| Crystal | Space group | Theory | Result |
|---|---|---|---|
| tetragonal Ba2Cr3As2O2 | I4/mmm, no. 139 | r²SCAN | electronic density of states at the Fermi level N(E_F) 0.40 per eV per atom |
| orthorhombic Zr4CN | Imma, no. 74 | r²SCAN | NN Zr–N separation 2.27 angstrom; NN Zr–C separation 2.28 angstrom |
| Li2SrPbSb2 | P-3m1 | r2SCAN + spin-orbit coupling | SOC-induced valence-band spin splitting 0.00 meV; linear spin-splitting coefficient for holes 0.00 eV Å; conduction-electron spin splitting 0.00 meV; linear spin-splitting coefficient of the conduction band 0.00 eV Å |
| hexagonal CaAu2Sn | P6_3/mmc, no. 194 | r²SCAN | bulk modulus K 74 GPa |